Computed values

[DFT-r2SCAN] hcp Ru (112̄3)[11̄00] symmetrical tilt grain boundary containing C, 1.21 at/nm² of solute (remark: this method missed its lab check): segregation energy at the most stable site, relative to the most stable site in bulk Ru (negative = bound) = -1.21 eV
[ωB97M-V/C-PCM//B3LYP-D4] Si-N bond-breaking reaction in wet etching of silicon nitride (modeled as a Si(NH₂)₃-NH₂ cluster) by aqueous HF₂⁻ with NH₄⁺, 3 extra explicit H2O, [preassociated etchant] = 1 M, associative mechanism (remark: this method missed its lab check; the change with temperature is unreliable; ωB97M-V's Si-N barriers are far below those from measured etch rates): per-bond log10 TST rate (rate in s⁻¹) for 1 M preassociated etchant at T = 80 °C = 4.6